Computed values

formula, system, theory, density of states N(E) averaged over approximately E_F ± 0.2 eV [states/eV per atom]
tr6-CaSi₂ (112̄0), 9.7 Å film, r2SCAN meta-GGA, 0.314